Simulation summary

Compound & System & Functional & Remark & Result \\
\hline
hexafluorobutadiene adsorbed on hydroxylated α-Al2O3(0001), with 15.3 bridging OH per nm² & coverage 0.73 per nm², intact & r2SCAN+rVV10 & not checked against measurements & adsorption energy, defined as E(adsorbate/surface) − E(surface) − E(free adsorbate) -0.70 eV \\
Sr dopant on the Hf site at the 180° (100) domain wall in orthorhombic Pca2_1 HfO$_{2}$ & with the tetragonal pattern reversed and the polar layers in register, charge -2, defect at (0, 0, 0) of the non-polar parent's cell, one defect per 51 Å² of wall & r2SCAN+rVV10 & - & distance from Sr to its nearest bonded neighbor at the lowest-energy domain-wall site 2.24 angstrom; Bader charge of Sr at its most stable site at the domain wall 1.58 e; d$_{min}$(Sr) in the preferred domain 2.25 angstrom; AIM charge of Sr (Bader partitioning) in the domain of lowest energy 1.58 e \\
corundum-type Ga$_{2}$O$_{3}$ & Si dopant on a Ga site, defects of charge +1 at 1 × 10²⁰ cm⁻³, no scattering by free electrons or holes & HSE06 (partly with r2SCAN force constants) + T-matrix and Boltzmann transport & the same calculation in r2SCAN missed its lab check on dopants that give free carriers; the defect's scattering is probably a little low & avg. phonon-defect scattering rate (ΔIFC only, f = 1.5 THz) 0.43 ns⁻¹; avg. phonon-defect scattering rate (ΔIFC only, f = 2 THz) 2.1 ns⁻¹; avg. phonon-defect scattering rate (ΔIFC only, f = 3 THz) 35 ns⁻¹; avg. phonon-defect scattering rate (ΔIFC only, f = 4 THz) 51 ns⁻¹; avg. phonon-defect scattering rate (ΔIFC only, f = 6 THz) 30 ns⁻¹; avg. phonon-defect scattering rate (ΔIFC only, f = 8 THz) 61 ns⁻¹ \\
amorphous ZrO2 & one He atom, at one cell's bottleneck, in a ring of 4 Zr and 4 O atoms, centred 1.62 Å from the nearest atom of the undisturbed glass, closest contact He to O 1.90 Å & rev-vdW-DF2 on r2SCAN+rVV10 geometries & not checked against measurements; a learned potential made the glass & percolation barrier for permeation through the glass, measured from the free gas 1.62 eV; E$_{TS}$ − E$_{min}$ for diffusion (TS: highest point of the easiest path through the glass, min: lowest-energy site) 1.41 eV \\
a-GaZnO (Ga:Zn = 1:5) & Zn atom (bonded to 4 O; 3.52 Å from the defect) at interstitial H (charge +1; as a hydroxyl; nearest metals Ga at 2.3 Å, Zn at 2.6 Å, Ga at 2.7 Å, Zn at 2.9 Å and Zn at 3.1 Å) & r2SCAN meta-GGA & such values missed their lab check; a learned potential made the glass & nuclear quadrupole coupling constant C_Q of ⁶⁷Zn 26.9 MHz; electric field gradient asymmetry parameter 0.28 \\
clean tungsten (110) surface & reaction MoCl5 → MoCl4* + Cl* at a full inhibitor layer of trimethoxy(propyl)silane (bound by Si(nPr)(OMe)3 → SiC5H13O2* + CH2O* + ½ H2; 2.0 per nm²), 1.48 nm² periodic slab, gas held at 10 Pa & transition-state theory on rev-vdW-DF2//r2SCAN+rVV10 & not checked against measurements; an unconfirmed saddle; the reference layer relaxed to a lower form; with estimated vibrations & Arrhenius activation energy of the surface reaction starting from the adsorbed state at 400 °C 0.85 eV; lg(k/s⁻¹) for the reaction starting from the adsorbed state, 400 °C 6.9; log10 of the rate constant of the reverse reaction in s⁻¹ at 400 °C 9.9; log10(forward TOF / s⁻¹) at 400 °C, without the back reaction 4.1 \\
Si-rich antiphase boundary on (0 0 1) with displacement vector 1/3[0 0 -1] in C11b WSi2 & - & RPBE & not checked against measurements & γ$_{APB}$ at μ_Si = μ_Si(elemental) 2.276 J/m^2 \\
hydroxylated monoclinic HfO2(-111), with 2.3 terminal OH and 2.3 bridging OH per nm² & surface O atom (bonded to 2 H and Hf; donating an H bond to O; 0.1 Å above the adsorbate-free surface's top heavy atom) beside reacted hexafluoroacetylacetone (enol) (split into C5HF6O2 (on Hf) and H (on O)), coverage 0.76 per nm² & r2SCAN+rVV10 & other products may be lower & shortest O-H bond distance 0.97 angstrom; longest O–H bond length 1.00 angstrom; oxygen–hafnium bond length 2.26 angstrom; r(H···O) as hydrogen-bond donor 1.66 angstrom \\